Computed values

r²SCAN+rVV10 gives a ferroelectric Pca2_1 Hf0.5Zr0.5O2(001) film sandwiched between Mo(110) electrodes under short-circuit conditions (8 cation planes thick, ordered alloy, at +2% biaxial strain, bcc Mo strained to fit the film, abrupt single-domain model, polarization counted from cubic fluorite, at the interface that the polarization points away from) (remark: not checked against measurements) an areal density of contacts between zirconium in the film and molybdenum in the electrode of 13.3 per nm², a shortest distance from a film zirconium atom to an electrode molybdenum atom of 2.93 Å and an average Zr(film)–Mo(electrode) contact distance of 3.40 Å.